PBEsol predicts that Sn₇S₅SeTe [R3m] (remark: without LO-TO splitting) has a highest zone-center phonon frequency of 222 cm-1.
r²SCAN+D4 predicts that Mg₂LiInS₄ [I4̄2m] (remark: without LO-TO splitting) has a highest zone-center phonon frequency of 376 cm-1.
PET-OMat-S (machine-learned potential) predicts that ScCu₂GaO₄ [P3̄m1] (remark: without LO-TO splitting) has a highest zone-center phonon frequency of 718 cm-1.
PBEsol gives lanthanum lutetium oxide [R3̄] (remark: without LO-TO splitting) a highest zone-center phonon frequency of 561 cm-1.
SG4 predicts that ordered Ga₀.₄Al₀.₆N [R3m] (remark: without LO-TO splitting) has a highest zone-center phonon frequency of 814 cm-1.
PBEsol gives SnPb₃STeSe₂ [Pmm2] (+2% uniaxial strain along [100], other dimensions held) (remark: without LO-TO splitting) a highest zone-center phonon frequency of 174 cm-1.
BEEF-vdW predicts that SrCa3S4 [P4/mmm] (+1.5% uniaxial strain along [110]) (remark: without LO-TO splitting) has a highest zone-center phonon frequency of 283 cm-1.
PBEsol predicts that InGaAlN3 [Cm] (remark: without LO-TO splitting) has a highest zone-center phonon frequency of 690 cm-1.
r2SCAN predicts that InSbF₆ [C2/m] (remark: without LO-TO splitting) has a highest zone-center phonon frequency of 553 cm-1.
r2SCAN predicts that Cs₃K₂AgSb₂ [R3̄m] (-3% biaxial strain in the (0001) plane) (remark: without LO-TO splitting) has a highest zone-center phonon frequency of 175 cm-1.
SevenNet-0 (machine-learned potential) predicts that Heusler FeCo₂Ge [Fm3̄m] (remark: without LO-TO splitting) has a highest zone-center phonon frequency of 214 cm-1.
PBEsol gives In₄Sb₃Se [Pmm2] (remark: without LO-TO splitting) a highest zone-center phonon frequency of 149 cm-1.
PET-OMat-S (machine-learned potential) predicts that La₂TaNb₃Co₄ [C222] (remark: without LO-TO splitting) has a highest zone-center phonon frequency of 251 cm-1.
HSE06 gives Ti₃Sn [Pm3̄m] (-0.8% biaxial strain in the (001) plane) (remark: without LO-TO splitting) a highest zone-center phonon frequency of 265 cm-1.
r²SCAN+D3(BJ) gives H₂InCl₅ [P1] (on the lattice of H2GaCl5) (remark: without LO-TO splitting) a highest zone-center phonon frequency of 2765 cm-1.
PBEsol predicts that In2Al2PAs3 [P3m1] (remark: without LO-TO splitting) has a highest zone-center phonon frequency of 412 cm-1.